| compound | space group | system | theory | remark | result |
|---|---|---|---|---|---|
| Al2Cu | I4/mcm | Cl bound to the Cu vacancy, Cl adjacent to 4 Al and 2 Cu, one Al_Cu antisite formed by Al vacating its own site | r2SCAN | - | energy quantum of the softest of the three localised chlorine vibrations with the host held fixed 22 meV; Cl vibrational energy ħω (middle of three modes, frozen host lattice) 24 meV; vibrational quantum hν of Cl in a rigid host (stiffest of three modes) 28 meV |
| wurtzite ZnO | P63mc | Cd on Zn's site, in the growth that favours it most, with chemical potentials relative to the elements of -1.42 eV for Cd and -2.18 eV for Zn | r2SCAN with HSE06 band edges | not checked against measurements | defect formation energy ΔHD,q (q = 0, EF = EV) 0.34 eV; formation energy (EF = Eg/2) 0.34 eV |